## gas-phase ligand exchange Ru(C2H5)Cp(CO)2 + BH3 → RuHCp(CO)2 + BH2CH2CH3
ωB97X-D3(BJ) results
Ru–C interatomic distance for the bond that reacts in the first reactant: 2.13 angstrom
Mayer bond index for the Ru-C bond that reacts in the first reactant: 0.91
Ru Hirshfeld charge (first reactant): 0.33 e
second reactant's reacting B–H bond length: 1.20 angstrom
Mayer bond index for the B-H bond that reacts in the second reactant: 0.98
q_Hirshfeld(B) in reactant 2: 0.18 e

## OH-terminated amorphous InGaZnO4 (6.9 OH nm⁻²), C atom (in C6H17N2OZr; bonded to 2 H, N and C; one of 2 alike) of the adsorbed product of the step O-Zr(NEtMe)3* + H2O → O-Zr(NEtMe)2(OH)* + HNEtMe (earlier: Zr(NEtMe)4 binds at O-H and loses NEtMe as HNEtMe), coverage 0.86 per nm²
r²SCAN on r²SCAN+rVV10 geometries results
remark: one small patch, and a learned potential made the glass; the surface is metastable, as it has a lower form; the product may have lower forms
Bader charge on C in the ground state: 0.36 e
final-state Bader charge of C, including the core-hole charge: -0.75 e
number of electrons gained by the adsorbate on core-hole formation from Bader analysis, which overestimates the charge transfer: 0.17
max–min spread in initial-state C 1s chemical shifts among like atoms: 0.24 eV

## (2×1) dimer reconstruction of silicon (100) bearing one chemisorbed hydrogen atom on each dimer atom, reaction Si-H* + AlMe2(OiPr) → Si-Me* + AlHMe(OiPr) (ligand's swap with surface hydrogen), 1.18 nm² cell
RPBE//r²SCAN+rVV10 results
remark: not checked against measurements
activation energy from the adsorbed state: 1.26 eV
E(TS) − E(separated reactants): 1.66 eV
activation barrier for the reverse reaction, starting from the adsorbed products: 1.26 eV
overall energy barrier including desorption (largest rise from any state to a subsequent one): 1.66 eV

## cation-deficient wurtzite Ga0.75Sc0.25N with 4.17% of cation sites vacant to compensate O on 12.5% of anion sites, stress-free, one quasi-random Ga34Sc12N42O6 cell, single domain
PBEsol results
remark: the same calculation in r2SCAN+rVV10 missed its lab check
piezoelectric charge constant d33: 9.4 pm/V
piezoelectric charge constant d31: -3.5 pm/V
piezoelectric charge constant d15: -3.3 pm/V
d33,f with in-plane substrate clamping, along c: 6.32 pm/V

## amorphous mixed oxide of indium, gallium and zinc in the atomic proportions 1:1:4, In atom (neighbours O at 2.07, 2.08, 2.18, 2.19 and 2.23 Å; nearest metal Zn at 2.98 Å; 4.87 Å from the defect) at an O vacancy (charge +1; the missing O was bonded to 4 Zn; nearest metals Zn at 2.0 Å, Zn at 2.1 Å, Zn at 2.2 Å, Zn at 3.2 Å and Zn at 3.3 Å)
LAK on r²SCAN geometries results
remark: a learned potential made the glass; this form is never the stable one in HSE06
s-channel spin population in the atom's projector augmented-wave sphere: 0.002 electrons
p spin population ρ_p inside the atom's PAW sphere: 0.001 electrons
on-site d spin population (PAW sphere): 0.001 electrons

## wurtzite ZnO (P63mc), Ga on Zn's site next to a vacancy of Zn, charge 0, spin 1/2, about C1 symmetry, nucleus: Zn with 4 O at 1.97 to 1.98 Å, 3.55 Å from the atom with the most spin
HSE06 results
remark: the isotropic part lacks core polarization
⁶⁷Zn isotropic hyperfine interaction A_iso: -1.78 MHz
b(⁶⁷Zn) (hyperfine convention A∥ = a + 2b): -0.10 MHz

## Ga dangling bond backed by two As atoms and one O atom near the Al2O3 interface with the cation-terminated (001) face of In0.5Ga0.5As, 0.5 Å into the In0.5Ga0.5As from interface 2, the lower cation-terminated (001) face of In0.5Ga0.5As against Al2O3, total charge 0, reaction: Ga-H → bare Ga + H in a nearby bond
HSE06 + transition-state theory with a kT/h prefactor results
remark: one path at one site in one model; the bonds that change differ from those named; not checked against measurements
log10 of the forward rate constant (s⁻¹) from the ZPE-corrected barrier at 125 °C: -1.0
log10 of the forward rate constant (s⁻¹) from the ZPE-corrected barrier at 400 °C: 4.9

## reaction Al(C2H5)2* + IrF6* → Al(C2H5)2F* + IrF5* on the Al/Ir-terminated IrAl(110) surface
harmonic transition-state theory on rev-vdW-DF2 results
remark: this method missed its lab check on barriers
base-10 logarithm of the per-site reverse rate constant in s⁻¹ at 300 °C and unit coverages: -13.4

## bare (0001) surface of α-Al2O3, reaction Al* + TiCl4(g) → [1 Ti in Al's place, with 1 Cl adsorbed]* + AlCl3(g) at a top Al atom (originally bonded to 3 O), 1.37 nm² cell
HSE06-D3(BJ)//r²SCAN+rVV10 results
remark: not checked against measurements
conversion reaction energy: -0.90 eV

## amorphous mixed oxide of indium, gallium and zinc in the atomic proportions 1:2:1, In atom (bonded to 5 O; to 6 O without the defect; 3.83 Å from the defect) at interstitial H (charge -1; as a hydroxyl; nearest metals Ga at 2.3 Å, In at 2.5 Å, Ga at 2.6 Å, In at 2.8 Å and Ga at 2.9 Å)
r2SCAN results
remark: not checked against measurements; a learned potential made the glass; it may ionize in a larger cell; metals trap two of the electrons, and in HSE06 such forms are almost never as stable as charge +1; includes a lasting rearrangement of the glass; without the cell's charged background, about 0.2 eV higher per unit of positive charge; with the core hole its sign may differ
initial-state In 1s core-level shift (CLS) from the mean In binding energy in the defect-free film: -0.01 eV
ΔE_B(In 1s, initial state) with respect to the same site in the defect-free cell: 0.04 eV

## periodically repeated stack of (001)-oriented TiO2 and HfO2 layers on a common anatase lattice, 3 and 1 cation planes in turn, stress-free, space group C2
PBEsol results
remark: not checked against measurements
calculated band gap E_g: 2.16 eV

## MgO (Fm-3m), Au on Mg's site, charge +1, 2 unpaired electrons, no free-carrier scattering, 1e20 defects/cm³
r²SCAN + T-matrix and Boltzmann transport results
remark: this method missed its lab check on dopants that give free carriers; the defect's scattering is probably a little low; leaves out scattering by the defect's spin or reorientation
avg. phonon-defect relaxation rate 1/τ_def (f = 2 THz): 7.7 ns⁻¹
avg. phonon-defect relaxation rate 1/τ_def (f = 3 THz): 130 ns⁻¹
avg. phonon-defect relaxation rate 1/τ_def (f = 4 THz): 450 ns⁻¹
avg. phonon-defect relaxation rate 1/τ_def (f = 6 THz): 77 ns⁻¹
avg. phonon-defect relaxation rate 1/τ_def (f = 8 THz): 53 ns⁻¹
avg. phonon-defect relaxation rate 1/τ_def (f = 12 THz): 150 ns⁻¹

## OH-terminated amorphous HfO2 (6.7 OH nm⁻²), Cl atom (bonded to B, and to Hf of the surface) of intact adsorbed BCl3, coverage 0.84 per nm²
r²SCAN ΔSCF on r²SCAN+rVV10 geometries results
remark: its lab check passed, but had no case like this; one small patch, and a learned potential made the glass; a bond of the surface opens
Cl 2p3/2 core-level binding energy (CLBE, from the surface's pre-adsorption vacuum level, aligned to one measured peak): 203.57 eV

## amorphous SiO2 with 4.1 OH per nm², reaction OH* + OctSH → C8H17S* + H2O (OctSH = 1-octanethiol), 2.90 nm² cell
r²SCAN+rVV10 results
remark: one patch of a glass that a learned potential made; the slab has a lower form
QTAIM charge of the reacting Si atom at the transition state: 3.26 e
QTAIM charge of the reacting O atom at the transition state: -1.27 e
QTAIM charge of the reacting S atom at the transition state: -0.56 e
QTAIM charge of the reacting H atom at the transition state: 0.38 e

## amorphous In2O3, In atom (bonded to 6 O; 3.16 Å from the defect) at interstitial H (charge -1; as H on metal; nearest metals In at 1.8 Å, In at 2.0 Å, In at 2.8 Å, In at 3.2 Å and In at 3.3 Å)
r2SCAN results
remark: such values missed their lab check, which had only other elements; a learned potential made the glass; usually not the lowest form at this charge
nuclear quadrupole interaction constant C_Q(¹¹⁵In): -277 MHz
asymmetry parameter of the nuclear quadrupole interaction: 0.27

## overlayer of Al2O3 on (001)-oriented InP terminated by indium atoms, O atom (bonded to 3 Al at 1.76 to 1.94 Å; 5.8 Å into the amorphous Al2O3 from the interface) in a stack
HSE06 ΔSCF results
remark: atoms' shifts narrowly missed their lab check; one small model of the interface
oxygen 1s binding energy minus its average over the interior of the amorphous Al2O3 layer: 0.09 eV